GeSi3O8 (P321), P321 order with 50% unlike pairs
functional: r2SCAN
total-energy difference E − E(ordered P3): 0.017 meV per atom